Simulation summary

According to r²SCAN, ordered Ga0.625Al0.375P (space group R3m) has a volume of 20.4 Å³/atom.